Simulation summary

rev-vdW-DF2 predicts that Ru(acac)2(CO)2 adsorbed on Ru(0001) precovered with 15.7 Zn per nm² (1.59 nm² cell, acac: acetylacetonate) (remark: this method missed its lab check on clean surfaces) has an adsorption energy (negative values indicate binding) of -0.50 eV.
r2SCAN gives O at a vacancy trap on the C sublattice of Mo2C (Pbcn) (O coordinated by 6 Mo) a ħω_min of the three O normal modes (frozen host) of 41 meV, an O LVM energy (middle of 3 modes, fixed host) of 49 meV and a highest vibrational mode energy ħω of O (host atoms fixed) of 53 meV.
ωB97X-D3(BJ) gives the transition state of the gas-phase protolysis RhCp(CO)2 + CH3SH → Rh(CH3S)(CO)2 + CpH (singlet path) a magnitude of the imaginary vibrational frequency of 930 cm⁻¹ and a sum of Hirshfeld atomic charges Σq over the fragment from reactant 1 of 0.00 e.
optB88-vdW//rev-vdW-DF2 predicts that NiCp2 adsorbed on Ni/Si-terminated NiSi(111) precovered with 2.6 N(CH3)2 per nm² (1.54 nm² cell) (remark: the same calculation in rev-vdW-DF2 missed its lab check on clean surfaces) has an adsorption energy (negative values indicate binding) of -1.26 eV and a change in adsorbate binding energy from the clean surface (positive = weakened, negative = strengthened) of 0.65 eV.
PBEsol on r2SCAN geometries predicts that one impact of a neutral 25 eV Xe atom on fluorinated monoclinic HfO2(-111), with 18.3 F per nm² (incident along the normal, on a line that passes 1.14 Å from F 1.0 Å above the top and 1.30 Å from Hf 0.5 Å below the top, slab at 0 K, at the moment of the greatest force on the projectile) (remark: not checked against measurements; one trajectory, not a mean) has a potential energy relative to the slab at rest and the projectile at infinity of 10.93 eV.
HSE06 gives Pd on Al's site in luzonite Ga3AlAs4 (P-43m) (an ordered alloy, with the pure elements as reservoirs) (remark: a hybrid suits this metal reservoir poorly; not checked against measurements) a defect formation energy at mid-gap of 2.20 eV, a most stable charge state with the Fermi level at midgap of -1 e, a formation energy (charge +1, Fermi level at VBM) of 2.12 eV, a formation energy (charge 0, Fermi level at VBM) of 2.34 eV, a formation energy (charge -1, Fermi level at VBM) of 3.04 eV and a formation energy (charge -2, Fermi level at VBM) of 4.27 eV.
HSE06 predicts that a gallium–silicon defect pair (Ga_As–Si_As) in ZB GaAs (charge 0, spin 1/2, about C1 symmetry, nucleus: Ga with 3 Ga at 2.39 to 2.52 Å, part of the defect and with the most spin) (remark: sensitive to the k-mesh) has a Voronoi spin population of the atom of 0.232 electrons, a PAW-sphere s spin population of the atom of -0.002 electrons, a PAW-sphere p spin population of the atom of 0.199 electrons and an atomic d spin population ρd (PAW sphere) of 0.010 electrons.
LDA gives monoclinic (P21/c) Hf0.5Zr0.5O2 with N on 3.12% of the anion sites and F on 3.12% of the anion sites (stress-free, one quasi-random Hf16Zr16O60N2F2 cell) a mean static k value at fixed strain of 18.1, a smallest eigenvalue of the static εr tensor at zero strain change of 15.3, a middle principal static relative permittivity at fixed strain of 19.0 and a maximum principal static dielectric constant, strain-clamped of 20.2.
HSE06 on r2SCAN geometries predicts that an O atom (bonded to 2 In and 1 Ga at 1.83 to 2.20 Å) in amorphous indium gallium zinc oxide with an atomic ratio of In:Ga:Zn = 3:1:1 (non-defective cell, melt-quench realization 7) (remark: such values missed their lab check; a learned potential made the glass) has a ¹⁷O C_Q of 5.62 MHz.
PW6B95-D3(BJ)//ωB97X-D3(BJ) predicts that the reactant complex (RC) of the protolysis RhF6(g) + H2O2(g) → Rh(OOH)F5(g) + HF(g) (quartet PES) (remark: not checked against measurements) has an enthalpy at 298 K with respect to the infinitely separated reactants of -223.7 kJ/mol.
DD-PBE0 on HSE06 geometries gives a defect pair of antisite silicon on the carbon sublattice and a vanadium substitutional on silicon in 4H-SiC (4H polytype, charge 0, spin 1/2, on the quasi-cubic site of C and the quasi-cubic site of Si, about C1 symmetry, nucleus: V with 4 C at 1.90 to 2.40 Å and 2 Si at 2.28 to 2.61 Å, part of the defect and with the most spin) (remark: not checked against measurements) a CQ(⁵¹V) of 3.74 MHz.
rev-vdW-DF2 gives a 3-atom Nb cluster on CH3-terminated Si(111), with one CH3 per top-layer Si atom (most stable structure located, not reacted with the substrate) (remark: the same calculation in r2SCAN+rVV10 missed its lab check; rests on an intact structure that is metastable against reacting with the surface; the program warned about an electronic state) an average binding energy per atom of the supported cluster, free-atom reference (positive = bound) of 3.51 eV.